* Si(100)-(2×1) with every dimer capped by one OH and one H, the OH groups aligned on one side of the row, S atom (in COS; bonded to C) of reacted COS (inserted into a surface Si-Si bond), coverage 0.85 per nm²: r2SCAN ΔSCF on r2SCAN+rVV10 geometries (remark: its lab check passed, but had no case like this; the surface is metastable, as it has a lower form; other products may be lower; less sure, as electrons probably drifted into a level that the hole pulls down) S 2p3/2 binding energy (referenced to the vacuum level of the adsorbate-free surface, calibrated to one measured line) 166.15 eV
* gallium zinc oxide (amorphous, 5 Ga per 1 Zn), Zn atom (bonded to 4 O and 1 H; to 5 O without the defect; 2.11 Å from the defect) at an O vacancy holding one H (charge +1; as H on metal; the missing O was bonded to 2 Ga and 1 Zn; nearest metals Ga at 1.6 Å, Zn at 2.3 Å, Ga at 2.8 Å, Ga at 2.8 Å and Ga at 3.2 Å): LAK on r2SCAN geometries (remark: such values missed their lab check; a learned potential made the glass) nuclear quadrupole coupling constant C_Q of ⁶⁷Zn -16.4 MHz
* cyclo[C(CHO)CHCHCHCH]* + O* → cyclo[C(CO)CHCHCHCH]* + OH* on Rh(100): rev-vdW-DF2 length of the breaking C-H bond in the transition state 1.42 angstrom, H-O bond length in the transition state (forming bond) 1.19 angstrom, rigid-slab imaginary frequency at the first-order saddle point, given as a positive number 1331 1/cm, q_ads(TS), net Bader charge -1.08 e, ZPVE correction to the forward barrier height -0.12 eV
* fluorinated rutile TiO2(110), with 5.2 terminal F and 5.2 bridging F per nm², band of the Ti-F stretch of F bonded to Ti (one mode per cell), 1.1 nm² cell: PBEsol (remark: one of several forms of this termination) mean bond length ⟨r⟩ of the stretching bonds 1.754 angstrom